When NbFeSi in Pnma is calculated with GGA-PBEsol, the formation energy is -0.69 eV per atom.

When ThPtGe in P6$_3$mc is calculated with HSE, the formation energy is -1.28 eV per atom.

When La$_2$MgZrO$_6$ in R$\bar{3}$ is calculated with r²SCAN, the formation energy is -3.58 eV per atom.

We ran r2SCAN+rVV10 on CsHg$_4$Cl$_5$ in Cm and found that its formation energy is -1.02 eV per atom.